Calculated properties

The etch reaction Ir(s) + 3 Hacac(g) → Ir(acac)3(g) + 1.5 H2(g) of Ir(s) [Fm-3m] was studied in rev-vdW-DF2//r2SCAN+rVV10 (remark: only r2SCAN+rVV10 has a lab check's verdict), where its net reaction energy per atom removed equals 1.38 eV.

perovskite CaTiO3 with 4 Sn for Ti in 8 formula units (one quasi-random cell, stress-free, space group P1, pseudocubic axes a ≤ b ≤ c) was studied in r2SCAN+rVV10 (remark: not checked against measurements), where its unit cell parameter a equals 3.866 angstrom, its b equals 3.889 angstrom, its cell parameter along the c axis equals 3.890 angstrom, its cell volume per formula unit equals 58.45 Å^3, its mean octahedron–anion–octahedron bond angle equals 149.8 degrees and its largest absolute difference between a cell angle and 90° equals 1.5 degrees.

Within r2SCAN with HSE06 band edges, B at the Si position in beta-trisilicon tetranitride (dopant-favourable growth limit, (Δμ_B, Δμ_Si) = (-1.72, -1.6) eV with respect to the elements) (remark: not checked against measurements) is found to have an E_f(q = 0, EF = E_VBM) of 3.13 eV, an E_f(q = -1, EF = E_VBM) of 4.17 eV and a defect formation energy at mid-gap of 1.28 eV.

Within r2SCAN+rVV10, the reaction O-[C3H9Si]* + MoF6 → O-MoF5* + [C3H9Si]F at a full inhibitor layer of (dimethylamino)trimethylsilane (bound by SiMe3(NMe2) + H* → SiC3H9* + C2H7N; 2.8 per nm²), less one molecule per cell, on amorphous SiO2 with 4.1×10¹⁴ OH/cm² (1.45 nm² of surface per supercell) (remark: not checked against measurements; one patch of a glass that a learned potential made; the separated products may be too high; the slab has a lower form) is found to have an E(separated products) − E(separated reactants) of -0.16 eV.

Within HSE, F at the O position in alpha-aluminum(III) oxide (charge 0, spin 1/2, about C2 symmetry, nucleus: O with 4 Al at 1.87 to 1.99 Å, 1.89 Å from the atom with the most spin, mean of 2 alike) (remark: this charge is never the stable one) is found to have a local p-channel spin population (PAW-sphere projection) of 0.010 electrons.

The reaction O-H* + Hf(NMe2)4 → O-Hf(NMe2)3* + HNMe2 (Hf(NMe2)4 = tetrakis(dimethylamido)hafnium) at a full inhibitor layer of hexanethiol (bound by HexSH + OH* → C6H13S* + H2O; 4.2 per nm²) on amorphous HfO2 with 6.7×10¹⁴ OH/cm² (1.19 nm² of surface per supercell) was studied in r2SCAN+rVV10 (remark: not checked against measurements; one patch of a glass that a learned potential made), where its reaction energy with the products still adsorbed, referenced to the separated reactants equals 1.65 eV and its E(separated products) − E(separated reactants) equals 0.12 eV.

An O atom (bonded to 3 Ga at 1.88 to 2.11 Å) in Ga2O3 in the amorphous phase (melt-quench model no. 3, without defects) was studied in LAK on r2SCAN geometries (remark: such values missed their lab check; a learned potential made the glass), where its ¹⁷O NMR quadrupolar coupling parameter C_Q equals 2.91 MHz.

Within TASK on r2SCAN geometries, SiC (polytype 4H, P63mc) with 7.6×10²⁰ cm⁻³ of B impurities at 1.56% occupancy of the Si sublattice (ordered neutral h-site dopants, 4 C neighbors, undoped-host lattice (r2SCAN), site sym. 3m, w/o SOC) (remark: the same calculation in HSE06 missed its lab check; another form is close in energy, and other methods may prefer it) is found to have a conductivity effective mass along c for the undoped host with rigid bands at the same hole concentration of 0.990 m₀ and a rigid-band in-plane (⊥ c) optical effective mass of the undoped host at the same hole density of 1.08 m₀.

the (302)[010] symmetric tilt grain boundary in rutile TiO2 was studied in r²SCAN (remark: not checked against measurements; may depend on the cell's size; a lower structure may exist; the boundary is a wide layer), where its work of separation relative to the crystal's relaxed free surfaces equals 2.14 J m⁻².

Within rev-vdW-DF2, S_ads on the Se surface of free-standing monolayer 2H-WSSe (Janus) (remark: the same atoms are lower as another defect; not checked against measurements) is found to have a charge-neutral formation energy, α-S reference of 1.44 eV.

Within r2SCAN + Boltzmann transport with a constant mean free path, La3Ni4Ga2 [No. 12] (r2SCAN-relaxed structure, b < c < a) (remark: this method missed its lab check; the bands' parts of the mean Hall coefficient nearly cancel, so unequal scattering could change even its sign) is found to have a direction-averaged initial slope dρ_H/dB of the ordinary Hall resistivity at 295 K (negative if electron-like) of 1.67 ×10⁻¹⁰ m³/C.

Within r²SCAN, cleavage on the (001) plane of TiAl3 [I4/mmm] (D022 structure, cut between atomic planes 2.14 Å apart, with Al outermost on one side and Ti and Al on the other) (remark: not checked against measurements; r2SCAN probably overstates the clean faces' magnetism) is found to have an ideal work of separation to form two surfaces relaxed with (1×1) periodicity of 3.48 J m⁻², a sum of the unrelaxed surface energies of the two cleavage faces (γ1 + γ2) of 3.91 J m⁻², a critical cleavage stress σc for rigid separation of 24.2 GPa, a crack opening at the maximum of the traction–separation curve of 0.68 angstrom and a rigid decohesion energy per bond crossing the cleavage plane of 0.45 eV.